First-principles data

HSE06 predicts that ordered CdS0.25Se0.75 in Pm (-1.6% biaxial strain in the (001) plane) has a lattice constant a of 6.898 Å, a lattice constant b of 4.232 Å, a lattice constant c of 7.582 Å, a density of 5.391 g/cm³, a mean distance to the nearest neighbour of 2.593 Å and a shortest distance from S to its first shell of neighbours of 2.542 Å.
r²SCAN predicts that Pd9AlIn2 in Immm (+1.6% biaxial strain in the (001) plane) has a lattice constant a of 4.197 Å, a lattice constant b of 7.414 Å, a lattice constant c of 12.09 Å, a density of 10.72 g/cm³, a mean distance to the nearest neighbour of 2.687 Å and a shortest distance from In to its first shell of neighbours of 2.774 Å.
r²SCAN+D3(BJ) gives Pt4S2Se5Te in P3m1 (+0.5% biaxial strain in the (0001) plane) a lattice constant a of 3.742 Å, a lattice constant c of 20.58 Å, a density of 9.096 g/cm³, a mean distance to the nearest neighbour of 2.503 Å, a shortest distance from S to its first shell of neighbours of 2.447 Å and a longest distance from S to its first shell of neighbours of 2.449 Å.
PBEsol gives MnCo2In3 in P4/mmm a lattice constant a of 3.017 Å, a lattice constant c of 10.01 Å, a density of 9.426 g/cm³, a mean distance to the nearest neighbour of 2.685 Å and a mean distance from In to its 8 nearest neighbours of 2.710 Å.